Simulation summary

Crystal & Space group & System & Theory & Remark & Result & experiment \\
\hline
SrB2O3F2 & P31m & - & EV93 & - & theoretical energy gap 7.87 eV & - \\
TiNb3S6Se2 & R-3m & - & PBEsol & - & formation energy from the elements -1.08 eV/atom & - \\
CdZn5S5Se & P3m1 & - & M06-HF & - & theoretical energy gap 7.60 eV & - \\
BaCuAsF & P4/nmm & - & r²SCAN+D3(BJ)-ATM & - & density of states N(E) averaged over approximately EF ± 0.2 eV 0.341 states/eV per atom & - \\
Ni2Ge (dinickel germanide) & P63/mmc & under uniaxial strain of +1.6% in the [11-20] direction & PBEsol & - & volume 11.5 A^3/atom & - \\
SbGaS3 & R3m & - & vdW-DF2 & - & CBM effective mass 0.42 m₀ & - \\
Ta3V3N10 & Amm2 & +0.5% biaxial strain in the (001) plane & r2SCAN & doubtful & CBM effective mass 0.74 m₀ & - \\
Mn4FeRu3Ni4In4 & P-43m & - & AM05 & doubtful: it includes the strain energy of another functional's geometry & formation energy from the elements 0.10 eV/atom & - \\
lanthanum tantalum niobium oxide La2TaNbO8 & P2 & - & evGW0@PBEsol & - & theoretical lowest direct bandgap 6.050 eV & - \\
Zn3N2 (trizinc dinitride) & Fmmm & under uniaxial strain of -3.6% in the [001] direction & r2SCAN & - & a 4.419 Å; cell parameter along the b axis 4.408 Å; unit-cell edge length c 11.78 Å; D_calc 6.490 g cm⁻³; ⟨dNN⟩ 1.905 Å; shortest Zn–neighbor distance in the first coordination shell 1.804 Å & unstrained Zn3N2 (cubic, Ia-3): density 6.22 g/cm³ (298 K) \\
C7H8Te & P21 & - & optB86b-vdW & - & theoretical lowest direct bandgap 2.621 eV & - \\
uranium cobalt silicide UCo5Si3 & P4/mmm & +1.5% isotropic strain within the (001) plane & MACE-MPA-0 (machine-learned potential) & - & ΔE vs. the undeformed cell 2.775 meV/atom; mean in-plane stress (negative in compression) 2.335 GPa & - \\
rock-salt RbF & Fm-3m & +2% uniaxial strain along [001] & PBEsol & - & static k value 7.2 & unstrained RbF (NaCl structure, Fm-3m): static permittivity 6.5 (300 K) \\
Ti3Co5 & P4/mmm & - & PET-OMat-S (machine-learned potential) & - & volume 12.6 A^3/atom & - \\
LiAg2InCl6 & R3 & - & PET-MAD-S 1.6 (machine-learned potential) & - & VRH shear modulus G 10.25 GPa; E_VRH 27.65 GPa; C11 51.20 GPa; C12 30.23 GPa; C13 19.43 GPa; C33 39.91 GPa & - \\
aluminum gallium nitride AlGaN2 & P3m1 & under uniaxial strain of +1.2% in the [0001] direction & GW (G0W0 from PBE) & - & theoretical energy gap 4.18 eV & - \\